First-principles data

Formula & Symmetry & System & Method & Remark & Result \\
\hline
hexagonal InBN$_{2}$ & P$\bar{6}$2m & - & rev-vdW-DF2 & doubtful & hole conductivity effective mass (directional harmonic mean) 0.697 m_e \\
SrCaZr2O6 & I-42m & - & DFT-PBEsol & - & hole conductivity effective mass (directional harmonic mean) 0.956 m_e \\
orthorhombic NbAgK$_{2}$S$_{4}$ & Fddd & - & DFT-r2SCAN & - & hole conductivity effective mass (directional harmonic mean) 1.447 m_e \\
monoclinic TaYO$_{4}$ & P2$_{1}$ & - & mBJ & doubtful & hole conductivity effective mass (directional harmonic mean) 2.101 m_e \\
tetragonal Sn$_{2}$RuKO$_{6}$ & P4/mmm & - & SCAN & - & hole conductivity effective mass (directional harmonic mean) 0.948 m_e; highest spin moment of any atom 3.789 μB \\
WMoO6 & Cmm2 & - & DFT-r2SCAN & doubtful & hole conductivity effective mass (directional harmonic mean) 1.734 m_e \\
trigonal ordered In$_{0.5}$Al$_{0.5}$N & P3m1 & ε$_{biax}$ = +1% in the (0001) plane & PBE+D3(BJ) & - & hole conductivity effective mass (directional harmonic mean) 0.425 m_e \\
PbSrPt2O6 & P-6m2 & - & DFT-r2SCAN & doubtful & hole conductivity effective mass (directional harmonic mean) 2.095 m_e \\
trigonal GaIn$_{5}$P$_{6}$ & P3m1 & under uniaxial strain of +1.5% in the [0001] direction, other dimensions fixed & DFT-PBEsol & - & hole conductivity effective mass (directional harmonic mean) 0.110 m_e; elastic strain energy 2.188 meV atom⁻¹; stress along the uniaxial loading direction (positive for tension) 1.935 GPa \\
monoclinic NbTaLuLaO$_{8}$ & P2 & - & AM05 & - & hole conductivity effective mass (directional harmonic mean) 1.924 m_e \\
tetragonal BeLiAs & P4/nmm & - & GLLB-SC & - & hole conductivity effective mass (directional harmonic mean) 0.317 m_e \\
H2Sb2ZrO6 & P-3m1 & - & DFT-PBE & - & hole conductivity effective mass (directional harmonic mean) 2.199 m_e \\
GaAl2Sb3 & Imm2 & - & DFT-PBE & - & hole conductivity effective mass (directional harmonic mean) 0.127 m_e \\
cubic ordered Mg$_{0.75}$Cd$_{0.25}$S & P$\bar{4}$3m & ε$_{biax}$ = -1.5% in the (111) plane & DFT-PBEsol & - & hole conductivity effective mass (directional harmonic mean) 0.589 m_e; elastic strain energy 3.486 meV atom⁻¹; ⟨σ$_{∥}$⟩ (tension positive) -1.552 GPa \\
vacancy-ordered double perovskite TiCs$_{2}$Cl$_{6}$ & - & P = 2 GPa & DFT-PBE & doubtful & hole conductivity effective mass (directional harmonic mean) 1.812 m_e \\
orthorhombic ordered GaP$_{0.375}$As$_{0.625}$ & Amm2 & - & DFT (LDA) & - & hole conductivity effective mass (directional harmonic mean) 0.131 m_e \\
cubic Ti$_{2}$PbSrO$_{6}$ & Fm$\bar{3}$m & -0.75% axial strain in the [111] direction & DFT-PBE & doubtful & hole conductivity effective mass (directional harmonic mean) 1.422 m_e \\
Cs2CuInBr6 & I4/mmm & -0.75% biaxial strain in the (110) plane & PBE+D3 & doubtful & hole conductivity effective mass (directional harmonic mean) 0.975 m_e \\
rhombohedral TiBi$_{2}$MgO$_{6}$ & R3 & +1.6% biaxial strain in (0001), no Poisson relaxation & DFT (LDA) & doubtful & hole conductivity effective mass (directional harmonic mean) 1.478 m_e \\
orthorhombic ordered In$_{0.5}$Ga$_{0.5}$Se & I222 & - & DFT-r2SCAN & doubtful: the gap is so narrow that the bands may be inverted & hole conductivity effective mass (directional harmonic mean) 0.467 m_e \\
tetragonal Sn$_{2}$KCl$_{5}$ & I4/mcm & P = 2 GPa & DFT (LDA) & - & hole conductivity effective mass (directional harmonic mean) 1.009 m_e \\
orthorhombic ZnHgCdS$_{3}$ & Imm2 & - & AM05 & - & hole conductivity effective mass (directional harmonic mean) 0.244 m_e \\
monoclinic InKP$_{2}$S$_{7}$ & C2 & - & DFT-r2SCAN & doubtful & hole conductivity effective mass (directional harmonic mean) 1.243 m_e \\
monoclinic SnCd$_{3}$Sc$_{2}$O$_{8}$ & Cm & +1% axial strain in the [001] direction & DFT-r2SCAN & - & hole conductivity effective mass (directional harmonic mean) 3.589 m_e; elastic strain energy 0.385 meV atom⁻¹; stress along the uniaxial loading direction (positive for tension) 1.011 GPa \\